Computed values

crystal	case	functional	remark	⟨d⟩ of the stretching bonds [angstrom]
amorphous SiO2 with 4.1 OH/nm²	band of the antisymmetric C-H stretch of CH3 bonded to N (the lower in wavenumber of 2 such; 2 modes per cell) at the reacting site before the step O-H* + (O)2Hf(C5H5)(NMe2)* → (O)3Hf(C5H5)* + HNMe2 (earlier: HfCp(NMe2)3 binds at O-H and loses NMe2 as HNMe2, then the grafted group loses NMe2 as HNMe2 to another O-H), 1.5 nm² surface cell	PBEsol	one small patch, and a learned potential made the glass	1.110
NH2/NH-terminated β-Si3N4(0001) (6.0 NH2 nm⁻², 6.0 NH nm⁻²)	band of the antisymmetric Si-N stretch of N bonded to two C and Si (mixed with the symmetric N-C stretch of CH3 bonded to N; one mode per cell) at the reacting site after the step N-H* + SiMe2(NMe2)2 → N-SiMe(NMe2)2* + CH4, 1.5 nm² surface cell	rev-vdW-DF2	the product may have lower forms	1.750